crystal; functional; remark; result
the reaction Al(C2H5)2(CH3)* → Al(C2H5)2* + CH3* on Al-terminated Al3Ta(110); harmonic transition-state theory on rev-vdW-DF2; "this method missed its lab check on barriers; no saddle, as the path falls straight to the products"; "log10 of the forward rate constant in s⁻¹ (200 °C) 12.7; log10 of the forward rate constant in s⁻¹ (300 °C) 12.8; log10 of the forward rate constant in s⁻¹ (400 °C) 12.9; log10 of the backward rate constant in s⁻¹ (300 °C, per site at unit coverages) 12.1; log10 of the reaction probability per collision from the gas (300 °C) 0.0"
the reaction HF* + O* → OH* + F* on Mo(321); harmonic transition-state theory on r2SCAN+rVV10//rev-vdW-DF2; the same calculation in rev-vdW-DF2 missed its lab check on barriers; "log10 of the forward rate constant in s⁻¹ (200 °C, per site at unit coverages) 12.2; log10 of the forward rate constant in s⁻¹ (300 °C, per site at unit coverages) 12.1; log10 of the forward rate constant in s⁻¹ (400 °C, per site at unit coverages) 12.1; log10 of the backward rate constant in s⁻¹ (300 °C, per site at unit coverages) -0.1"
the reaction Sc(MeCp)3* → Sc(cyclo[C(CH2)CHCHCHCH])(MeCp)2* + H* on Al/Sc-terminated Al3Sc(111); harmonic transition-state theory on optB88-vdW//rev-vdW-DF2; the same calculation in rev-vdW-DF2 missed its lab check on barriers; "log10 of the forward rate constant in s⁻¹ (200 °C) 1.9; log10 of the forward rate constant in s⁻¹ (300 °C) 3.9; log10 of the forward rate constant in s⁻¹ (400 °C) 5.3; log10 of the reaction probability per collision from the gas (300 °C) -0.8"
reaction Ti(N(CH3)2)N* → Ti(N(CH3)2)* + N* on N/Ti-terminated TiN(100); harmonic transition-state theory on rev-vdW-DF2; this method missed its lab check on barriers; "log10 of the forward rate constant in s⁻¹ (200 °C) -20.3; log10 of the forward rate constant in s⁻¹ (300 °C) -14.4; log10 of the forward rate constant in s⁻¹ (400 °C) -10.2; log10 of the backward rate constant in s⁻¹ (300 °C, per site at unit coverages) 11.8"
the reaction SiICH2CHCH2* → CH2CHCH2* + SiI* on Si-terminated PtSi(011) (axes b < a < c); harmonic transition-state theory on RPBE//rev-vdW-DF2; -; "log10 of the forward rate constant in s⁻¹ (200 °C) 7.9; log10 of the forward rate constant in s⁻¹ (300 °C) 9.0; log10 of the forward rate constant in s⁻¹ (400 °C) 9.8; log10 of the backward rate constant in s⁻¹ (300 °C, per site at unit coverages) 10.2"
cyclo[C(CHC)CCCHCHCH]* → CCHCHCHC(C)CHC* on Ru(101̄1); harmonic transition-state theory on optB88-vdW//rev-vdW-DF2; "the same calculation in rev-vdW-DF2 missed its lab check on barriers; the barrier may be far too high, as the path may not begin at the reactant's lowest pose"; "log10 of the forward rate constant in s⁻¹ (200 °C) 2.3; log10 of the forward rate constant in s⁻¹ (300 °C) 4.3; log10 of the forward rate constant in s⁻¹ (400 °C) 5.7; log10 of the backward rate constant in s⁻¹ (300 °C) 1.4"
surface reaction CH₃C(O)CHO_ads → CH₃C(O)CO_ads + H_ads on single-crystal Cu(111); harmonic transition-state theory on optB88-vdW//rev-vdW-DF2; the same calculation in rev-vdW-DF2 missed its lab check on barriers; "log10 of the forward rate constant in s⁻¹ (200 °C) 3.5; log10 of the forward rate constant in s⁻¹ (300 °C) 5.4; log10 of the forward rate constant in s⁻¹ (400 °C) 6.7; log10 of the backward rate constant in s⁻¹ (300 °C, per site at unit coverages) 8.6; log10 of the reaction probability per collision from the gas (300 °C) -3.5"
reaction SiCH3* + H* → CH4* + Si* on Ru/Si-terminated CsCl-type RuSi(110); harmonic transition-state theory on rev-vdW-DF2; this method missed its lab check on barriers; "log10 of the forward rate constant in s⁻¹ (200 °C, per site at unit coverages) -13.2; log10 of the forward rate constant in s⁻¹ (300 °C, per site at unit coverages) -8.6; log10 of the forward rate constant in s⁻¹ (400 °C, per site at unit coverages) -5.4; log10 of the backward rate constant in s⁻¹ (300 °C, per site at unit coverages) -5.8"
H loss from CH₃CH₂CH₂CH₂* to give CH₃CH₂CH₂CH* and H* on Si-terminated C49-TiSi₂(021) (a axis shortest, b axis longest); harmonic transition-state theory on RPBE//rev-vdW-DF2; -; "log10 of the forward rate constant in s⁻¹ (200 °C) 4.9; log10 of the forward rate constant in s⁻¹ (300 °C) 6.3; log10 of the forward rate constant in s⁻¹ (400 °C) 7.4; log10 of the backward rate constant in s⁻¹ (300 °C, per site at unit coverages) 9.4"
loss of a C atom from CCC* to the Ir(111) surface, leaving C2* + C*; harmonic transition-state theory on r2SCAN+rVV10//rev-vdW-DF2; the same calculation in rev-vdW-DF2 missed its lab check on barriers; "log10 of the forward rate constant in s⁻¹ (200 °C) 2.5; log10 of the forward rate constant in s⁻¹ (300 °C) 4.4; log10 of the forward rate constant in s⁻¹ (400 °C) 5.7; log10 of the backward rate constant in s⁻¹ (300 °C, per site at unit coverages) -0.8"
surface reaction CF₂O_ads → CF₂_ads + O_ads on single-crystal Rh(211); harmonic transition-state theory on r2SCAN+rVV10//rev-vdW-DF2; "the same calculation in rev-vdW-DF2 missed its lab check on barriers; the slab's lower magnetic state isn't used"; "log10 of the forward rate constant in s⁻¹ (200 °C) 2.9; log10 of the forward rate constant in s⁻¹ (300 °C) 4.7; log10 of the forward rate constant in s⁻¹ (400 °C) 6.0; log10 of the backward rate constant in s⁻¹ (300 °C, per site at unit coverages) 2.5; log10 of the reaction probability per collision from the gas (300 °C) -2.6"
bond scission of adsorbed RuH₂(PF₃)₄ that gives RuH₂(PF₃)₃* and PF₃* on the Al-terminated (100) surface of RuAl; harmonic transition-state theory on rev-vdW-DF2; "this method missed its lab check on barriers; only an estimate, as no saddle converged"; "log10 of the forward rate constant in s⁻¹ (200 °C) 13.0; log10 of the forward rate constant in s⁻¹ (300 °C) 13.1; log10 of the forward rate constant in s⁻¹ (400 °C) 13.1; log10 of the reaction probability per collision from the gas (300 °C) -0.1"
the reaction CHOH* → CH* + OH* on Al/Rh-terminated RhAl(110); harmonic transition-state theory on r2SCAN+rVV10//rev-vdW-DF2; the same calculation in rev-vdW-DF2 missed its lab check on barriers; "log10 of the forward rate constant in s⁻¹ (200 °C) 9.6; log10 of the forward rate constant in s⁻¹ (300 °C) 10.1; log10 of the forward rate constant in s⁻¹ (400 °C) 10.5; log10 of the backward rate constant in s⁻¹ (300 °C, per site at unit coverages) 3.8"
dissociation of adsorbed SiF₂I into SiF₂* and I* on Si-terminated CoSi₂(111); harmonic transition-state theory on RPBE//rev-vdW-DF2; -; "log10 of the forward rate constant in s⁻¹ (200 °C) 11.3; log10 of the forward rate constant in s⁻¹ (300 °C) 11.5; log10 of the forward rate constant in s⁻¹ (400 °C) 11.6; log10 of the backward rate constant in s⁻¹ (300 °C, per site at unit coverages) 9.2"
splitting of molecularly adsorbed P2 into 2 P adatoms on the Si-terminated (112) facet of tetragonal-phase MoSi₂; harmonic transition-state theory on RPBE//rev-vdW-DF2; the surface itself rearranges; "log10 of the forward rate constant in s⁻¹ (200 °C) 8.5; log10 of the forward rate constant in s⁻¹ (300 °C) 9.3; log10 of the forward rate constant in s⁻¹ (400 °C) 9.8; log10 of the backward rate constant in s⁻¹ (300 °C, per site at unit coverages) 7.3"
reaction Mo((CH3)3CN)2(N(CH3)2)2(NH2)* + H* → Mo((CH3)3CN)2(N(CH3)2)(NH2)* + HN(CH3)2* on Mo/N-terminated β-Mo2N(001); harmonic transition-state theory on optB88-vdW//rev-vdW-DF2; the same calculation in rev-vdW-DF2 missed its lab check on barriers; "log10 of the forward rate constant in s⁻¹ (200 °C, per site at unit coverages) 0.3; log10 of the forward rate constant in s⁻¹ (300 °C, per site at unit coverages) 2.6; log10 of the forward rate constant in s⁻¹ (400 °C, per site at unit coverages) 4.3; log10 of the backward rate constant in s⁻¹ (300 °C, per site at unit coverages) -13.1"